Calculated properties

formula & symmetry & case & functional & result \\
\hline
CeAgSi2 & Cmcm & (001) surface, 4.1 Å film & DFT-r2SCAN & average DOS within approximately ±0.2 eV of the Fermi level 0.721 states/eV per atom; degree of spin polarisation around EF 43.03 %; maximum atom-resolved spin moment 0.895 μ_B \\
Nb5Cr intermetallic & Cmmm & - & DFT-HSE06 & average DOS within approximately ±0.2 eV of the Fermi level 1.022 states/eV per atom \\